DFT results

Calculations on SrTiSi2O7 in Cmcm, orthorhombic with r²SCAN shifted to the HSE06 gap yield a direct-transition absorption onset at α = 1 × 10⁴ cm⁻¹ of 6.01 eV, a theoretical absorption onset relative to the band gap of 0.26 eV, a direct-transition absorption onset at α = 10 × 10⁴ cm⁻¹ of 6.44 eV, a linear absorption coefficient (direct transitions, 589 nm) of 0.00 per μm and an ideal solar cell efficiency for a 0.5 μm thick absorber with direct absorption only of 0.0 %. Calculations on Tl2CuCdF6 in I4/mmm, tetragonal with r²SCAN shifted to the HSE06 gap yield a direct-transition absorption onset at α = 1 × 10⁴ cm⁻¹ of 4.26 eV, a theoretical absorption onset relative to the band gap of 0.00 eV, a direct-transition absorption onset at α = 10 × 10⁴ cm⁻¹ of 5.43 eV, a linear absorption coefficient (direct transitions, 589 nm) of 0.00 per μm and an ideal solar cell efficiency for a 0.5 μm thick absorber with direct absorption only of 0.0 %. Calculations on C4H8N2O3 in P21/c with r²SCAN+rVV10 shifted to the HSE06 gap yield a direct-transition absorption onset at α = 1 × 10⁴ cm⁻¹ of 6.11 eV, a theoretical absorption onset relative to the band gap of 0.07 eV, a direct-transition absorption onset at α = 10 × 10⁴ cm⁻¹ of 6.41 eV, a linear absorption coefficient (direct transitions, 589 nm) of 0.00 per μm and an ideal solar cell efficiency for a 0.5 μm thick absorber with direct absorption only of 0.0 %. With r²SCAN+rVV10 shifted to the HSE06 gap, we obtain for C10H9ClN2O in P-1, triclinic a direct-transition absorption onset at α = 1 × 10⁴ cm⁻¹ of 4.16 eV, a theoretical absorption onset relative to the band gap of 0.16 eV, a direct-transition absorption onset at α = 10 × 10⁴ cm⁻¹ of 4.22 eV, a linear absorption coefficient (direct transitions, 589 nm) of 0.00 per μm and an ideal solar cell efficiency for a 0.5 μm thick absorber with direct absorption only of 0.0 %. With r²SCAN shifted to the HSE06 gap+SOC, we obtain for PbHfCl6 in P-31c a direct-transition absorption onset at α = 1 × 10⁴ cm⁻¹ of 4.66 eV, a theoretical absorption onset relative to the band gap of 0.03 eV, a direct-transition absorption onset at α = 10 × 10⁴ cm⁻¹ of 4.66 eV, a linear absorption coefficient (direct transitions, 589 nm) of 0.00 per μm and an ideal solar cell efficiency for a 0.5 μm thick absorber with direct absorption only of 0.0 %. With r²SCAN shifted to the HSE06 gap, we obtain for Rb3PO3S in R3c, rhombohedral a direct-transition absorption onset at α = 1 × 10⁴ cm⁻¹ of 4.94 eV, a theoretical absorption onset relative to the band gap of 0.27 eV, a direct-transition absorption onset at α = 10 × 10⁴ cm⁻¹ of 6.01 eV, a linear absorption coefficient (direct transitions, 589 nm) of 0.00 per μm and an ideal solar cell efficiency for a 0.5 μm thick absorber with direct absorption only of 0.0 %. With r²SCAN+rVV10 shifted to the HSE06 gap, we obtain for NaAgSr2Cl6 in R3, rhombohedral a direct-transition absorption onset at α = 1 × 10⁴ cm⁻¹ of 6.09 eV, a theoretical absorption onset relative to the band gap of 1.02 eV, a direct-transition absorption onset at α = 10 × 10⁴ cm⁻¹ of 6.82 eV, a linear absorption coefficient (direct transitions, 589 nm) of 0.00 per μm and an ideal solar cell efficiency for a 0.5 μm thick absorber with direct absorption only of 0.0 %. With r²SCAN+rVV10 shifted to the HSE06 gap, we obtain for Ba3EuI8 in I4/mmm, tetragonal a direct-transition absorption onset at α = 1 × 10⁴ cm⁻¹ of 4.18 eV, a theoretical absorption onset relative to the band gap of 0.72 eV, a direct-transition absorption onset at α = 10 × 10⁴ cm⁻¹ of 6.58 eV, a linear absorption coefficient (direct transitions, 589 nm) of 0.00 per μm and an ideal solar cell efficiency for a 0.5 μm thick absorber with direct absorption only of 0.1 %. With r²SCAN+U shifted to the HSE06 gap, we obtain for CuNiGe2O6 in C2/c a direct-transition absorption onset at α = 1 × 10⁴ cm⁻¹ of 3.64 eV, a theoretical absorption onset relative to the band gap of 0.12 eV, a direct-transition absorption onset at α = 10 × 10⁴ cm⁻¹ of 5.05 eV, a linear absorption coefficient (direct transitions, 589 nm) of 0.00 per μm and an ideal solar cell efficiency for a 0.5 μm thick absorber with direct absorption only of 0.6 %. With r²SCAN shifted to the HSE06 gap, we obtain for PbSn(AsO4)2 in C2/m, monoclinic a direct-transition absorption onset at α = 1 × 10⁴ cm⁻¹ of 4.99 eV, a theoretical absorption onset relative to the band gap of 0.55 eV, a direct-transition absorption onset at α = 10 × 10⁴ cm⁻¹ of 5.45 eV, a linear absorption coefficient (direct transitions, 589 nm) of 0.00 per μm and an ideal solar cell efficiency for a 0.5 μm thick absorber with direct absorption only of 0.0 %. Calculations on C4H12ClP in P6_3mc, hexagonal with r²SCAN+rVV10 shifted to the HSE06 gap yield a direct-transition absorption onset at α = 1 × 10⁴ cm⁻¹ of 6.33 eV, a theoretical absorption onset relative to the band gap of 0.11 eV, a direct-transition absorption onset at α = 10 × 10⁴ cm⁻¹ of 6.85 eV, a linear absorption coefficient (direct transitions, 589 nm) of 0.00 per μm and an ideal solar cell efficiency for a 0.5 μm thick absorber with direct absorption only of 0.0 %. Calculations on Na2YAcF8 in I-4m2 with r²SCAN shifted to the HSE06 gap yield a direct-transition absorption onset at α = 1 × 10⁴ cm⁻¹ of 9.06 eV, a theoretical absorption onset relative to the band gap of 0.31 eV, a direct-transition absorption onset at α = 10 × 10⁴ cm⁻¹ of 9.60 eV, a linear absorption coefficient (direct transitions, 589 nm) of 0.00 per μm and an ideal solar cell efficiency for a 0.5 μm thick absorber with direct absorption only of 0.0 %. Calculations on Mg3Al7Si4O22 in Amm2, orthorhombic with r²SCAN shifted to the HSE06 gap yield a direct-transition absorption onset at α = 1 × 10⁴ cm⁻¹ of 5.35 eV, a theoretical absorption onset relative to the band gap of 2.22 eV, a direct-transition absorption onset at α = 10 × 10⁴ cm⁻¹ of 8.74 eV, a linear absorption coefficient (direct transitions, 589 nm) of 0.00 per μm and an ideal solar cell efficiency for a 0.5 μm thick absorber with direct absorption only of 0.2 %. With r²SCAN+rVV10 shifted to the HSE06 gap, we obtain for C19H16O in Cc a direct-transition absorption onset at α = 1 × 10⁴ cm⁻¹ of 3.08 eV, a theoretical absorption onset relative to the band gap of 0.00 eV, a direct-transition absorption onset at α = 10 × 10⁴ cm⁻¹ of 3.13 eV, a linear absorption coefficient (direct transitions, 589 nm) of 0.00 per μm and an ideal solar cell efficiency for a 0.5 μm thick absorber with direct absorption only of 3.7 %. Calculations on C16H18Br2N2NiO2S4 in P-1, triclinic with r²SCAN+rVV10 shifted to the HSE06 gap yield a direct-transition absorption onset at α = 1 × 10⁴ cm⁻¹ of 3.67 eV, a theoretical absorption onset relative to the band gap of 0.73 eV, a direct-transition absorption onset at α = 10 × 10⁴ cm⁻¹ of 4.31 eV, a linear absorption coefficient (direct transitions, 589 nm) of 0.00 per μm and an ideal solar cell efficiency for a 0.5 μm thick absorber with direct absorption only of 1.2 %. With r²SCAN+rVV10 shifted to the HSE06 gap, we obtain for K3MgCd2Cl9 in P-3m1 a direct-transition absorption onset at α = 1 × 10⁴ cm⁻¹ of 4.66 eV, a theoretical absorption onset relative to the band gap of 0.47 eV, a direct-transition absorption onset at α = 10 × 10⁴ cm⁻¹ of 6.69 eV, a linear absorption coefficient (direct transitions, 589 nm) of 0.00 per μm and an ideal solar cell efficiency for a 0.5 μm thick absorber with direct absorption only of 0.0 %. With r²SCAN+U+rVV10 shifted to the HSE06 gap, we obtain for PbMnI4 in C2/m, monoclinic a direct-transition absorption onset at α = 1 × 10⁴ cm⁻¹ of 3.55 eV, a theoretical absorption onset relative to the band gap of 0.31 eV, a direct-transition absorption onset at α = 10 × 10⁴ cm⁻¹ of 3.79 eV, a linear absorption coefficient (direct transitions, 589 nm) of 0.00 per μm and an ideal solar cell efficiency for a 0.5 μm thick absorber with direct absorption only of 1.1 %. Calculations on Na2Mn3O7 in P-1, triclinic with r²SCAN+U shifted to the HSE06 gap yield a direct-transition absorption onset at α = 1 × 10⁴ cm⁻¹ of 3.52 eV, a theoretical absorption onset relative to the band gap of 0.08 eV, a direct-transition absorption onset at α = 10 × 10⁴ cm⁻¹ of 4.02 eV, a linear absorption coefficient (direct transitions, 589 nm) of 0.00 per μm and an ideal solar cell efficiency for a 0.5 μm thick absorber with direct absorption only of 1.2 %. With r²SCAN+rVV10 shifted to the HSE06 gap, we obtain for C7H10CuF6NS2 in C2/c, monoclinic a direct-transition absorption onset at α = 1 × 10⁴ cm⁻¹ of 3.36 eV, a theoretical absorption onset relative to the band gap of 0.08 eV, a direct-transition absorption onset at α = 10 × 10⁴ cm⁻¹ of 3.92 eV, a linear absorption coefficient (direct transitions, 589 nm) of 0.00 per μm and an ideal solar cell efficiency for a 0.5 μm thick absorber with direct absorption only of 1.3 %. Calculations on Rb2LaCeS4 in P2/m, monoclinic with r²SCAN+rVV10 shifted to the HSE06 gap yield a direct-transition absorption onset at α = 1 × 10⁴ cm⁻¹ of 3.12 eV, a theoretical absorption onset relative to the band gap of 0.09 eV, a direct-transition absorption onset at α = 10 × 10⁴ cm⁻¹ of 5.38 eV, a linear absorption coefficient (direct transitions, 589 nm) of 0.00 per μm and an ideal solar cell efficiency for a 0.5 μm thick absorber with direct absorption only of 2.5 %. Calculations on Ba2CuWO6 in C2/m, monoclinic with r²SCAN shifted to the HSE06 gap yield a direct-transition absorption onset at α = 1 × 10⁴ cm⁻¹ of 3.56 eV, a theoretical absorption onset relative to the band gap of 0.03 eV, a direct-transition absorption onset at α = 10 × 10⁴ cm⁻¹ of 4.09 eV, a linear absorption coefficient (direct transitions, 589 nm) of 0.00 per μm and an ideal solar cell efficiency for a 0.5 μm thick absorber with direct absorption only of 0.7 %. With r²SCAN+rVV10 shifted to the HSE06 gap, we obtain for RbLiCu2Cl4 in I222, orthorhombic a direct-transition absorption onset at α = 1 × 10⁴ cm⁻¹ of 4.81 eV, a theoretical absorption onset relative to the band gap of 1.07 eV, a direct-transition absorption onset at α = 10 × 10⁴ cm⁻¹ of 5.07 eV, a linear absorption coefficient (direct transitions, 589 nm) of 0.00 per μm and an ideal solar cell efficiency for a 0.5 μm thick absorber with direct absorption only of 0.0 %. With r²SCAN+U shifted to the HSE06 gap, we obtain for NaBaCr2F9 in P21/c a direct-transition absorption onset at α = 1 × 10⁴ cm⁻¹ of 5.67 eV, a theoretical absorption onset relative to the band gap of 0.10 eV, a direct-transition absorption onset at α = 10 × 10⁴ cm⁻¹ of 8.33 eV, a linear absorption coefficient (direct transitions, 589 nm) of 0.00 per μm and an ideal solar cell efficiency for a 0.5 μm thick absorber with direct absorption only of 0.0 %. With r²SCAN shifted to the HSE06 gap, we obtain for Dy2O2(SO4) in C2/c, monoclinic (remark: 4f levels left out) a direct-transition absorption onset at α = 1 × 10⁴ cm⁻¹ of 7.20 eV, a theoretical absorption onset relative to the band gap of 0.11 eV, a direct-transition absorption onset at α = 10 × 10⁴ cm⁻¹ of 7.46 eV, a linear absorption coefficient (direct transitions, 589 nm) of 0.00 per μm and an ideal solar cell efficiency for a 0.5 μm thick absorber with direct absorption only of 0.0 %. With r²SCAN+rVV10 shifted to the HSE06 gap, we obtain for Cs2TlYBr6 in P21/c a direct-transition absorption onset at α = 1 × 10⁴ cm⁻¹ of 4.68 eV, a theoretical absorption onset relative to the band gap of 0.12 eV, a direct-transition absorption onset at α = 10 × 10⁴ cm⁻¹ of 4.83 eV, a linear absorption coefficient (direct transitions, 589 nm) of 0.00 per μm and an ideal solar cell efficiency for a 0.5 μm thick absorber with direct absorption only of 0.0 %. Calculations on RbScVBr6 in P-31c, trigonal with r²SCAN+U+rVV10 shifted to the HSE06 gap yield a direct-transition absorption onset at α = 1 × 10⁴ cm⁻¹ of 3.31 eV, a theoretical absorption onset relative to the band gap of 0.06 eV, a direct-transition absorption onset at α = 10 × 10⁴ cm⁻¹ of 3.42 eV, a linear absorption coefficient (direct transitions, 589 nm) of 0.00 per μm and an ideal solar cell efficiency for a 0.5 μm thick absorber with direct absorption only of 1.3 %. Calculations on RbCdClF2 in P4mm, tetragonal with r²SCAN shifted to the HSE06 gap yield a direct-transition absorption onset at α = 1 × 10⁴ cm⁻¹ of 5.09 eV, a theoretical absorption onset relative to the band gap of 0.08 eV, a direct-transition absorption onset at α = 10 × 10⁴ cm⁻¹ of 6.32 eV, a linear absorption coefficient (direct transitions, 589 nm) of 0.00 per μm and an ideal solar cell efficiency for a 0.5 μm thick absorber with direct absorption only of 0.0 %. With r²SCAN shifted to the HSE06 gap, we obtain for PbZrO3 in P2_1/c, monoclinic a direct-transition absorption onset at α = 1 × 10⁴ cm⁻¹ of 4.10 eV, a theoretical absorption onset relative to the band gap of 0.10 eV, a direct-transition absorption onset at α = 10 × 10⁴ cm⁻¹ of 4.27 eV, a linear absorption coefficient (direct transitions, 589 nm) of 0.00 per μm and an ideal solar cell efficiency for a 0.5 μm thick absorber with direct absorption only of 0.0 %. With r²SCAN+rVV10 shifted to the HSE06 gap, we obtain for C22H24Cd2N10O12S2 in P-1, triclinic a direct-transition absorption onset at α = 1 × 10⁴ cm⁻¹ of 4.78 eV, a theoretical absorption onset relative to the band gap of 0.26 eV, a direct-transition absorption onset at α = 10 × 10⁴ cm⁻¹ of 5.38 eV, a linear absorption coefficient (direct transitions, 589 nm) of 0.00 per μm and an ideal solar cell efficiency for a 0.5 μm thick absorber with direct absorption only of 0.0 %. With r²SCAN shifted to the HSE06 gap, we obtain for Ca2SiO4 in P2_1/m, monoclinic a direct-transition absorption onset at α = 1 × 10⁴ cm⁻¹ of 6.44 eV, a theoretical absorption onset relative to the band gap of 0.45 eV, a direct-transition absorption onset at α = 10 × 10⁴ cm⁻¹ of 7.39 eV, a linear absorption coefficient (direct transitions, 589 nm) of 0.00 per μm and an ideal solar cell efficiency for a 0.5 μm thick absorber with direct absorption only of 0.0 %. With r²SCAN shifted to the HSE06 gap, we obtain for InPO4 in C2221 a direct-transition absorption onset at α = 1 × 10⁴ cm⁻¹ of 5.61 eV, a theoretical absorption onset relative to the band gap of 0.83 eV, a direct-transition absorption onset at α = 10 × 10⁴ cm⁻¹ of 6.31 eV, a linear absorption coefficient (direct transitions, 589 nm) of 0.00 per μm and an ideal solar cell efficiency for a 0.5 μm thick absorber with direct absorption only of 0.0 %. With r²SCAN shifted to the HSE06 gap, we obtain for CsPbInF6 in Imma, orthorhombic a direct-transition absorption onset at α = 1 × 10⁴ cm⁻¹ of 5.84 eV, a theoretical absorption onset relative to the band gap of 0.77 eV, a direct-transition absorption onset at α = 10 × 10⁴ cm⁻¹ of 6.13 eV, a linear absorption coefficient (direct transitions, 589 nm) of 0.00 per μm and an ideal solar cell efficiency for a 0.5 μm thick absorber with direct absorption only of 0.0 %.